Formula  Case  Theory  Remark  Result
adsorbate-free 4H-SiC(11-20) surface  Br atom (bonded to Si of the surface) of reacted HBr (split into Br (on Si) and H (on C)), coverage = 0.93/nm2  PBEsol ΔSCF on r2SCAN+rVV10 geometries  not checked against measurements; other products may be lower  Br 3d5/2 binding energy shift relative to Br bonded to H in gas-phase HBr -3.14 eV
O-precovered Ru(0001) (0.25 ML, hcp sites, 2×2)  Br atom (bonded to Ti) of intact adsorbed TiBr4, coverage = 0.99/nm2  r2SCAN ΔSCF on r2SCAN+rVV10 geometries  not checked against measurements; partly dissociated, with a bond stretched by over 18%; at best metastable, as a reacted form is lower; a bond of the surface opens  Br 3d5/2 binding energy shift relative to Br bonded to Ti in gas-phase TiBr4 (work function of the adsorbate-free surface added) -2.56 eV; Br 3d5/2 BE shift, initial-state part (adsorbate-free surface WF added, reference: Br bonded to Ti in gas-phase TiBr4) -0.61 eV; electronic relaxation part of the work-function-corrected bromine 3d5/2 XPS shift vs. Br attached to Ti in TiBr4 vapour (Φ of the adsorbate-free surface added) -1.95 eV